## MgRuAs (space group P4/nmm)
HSEsol results
average volume per atom: 16.5 Å³ per atom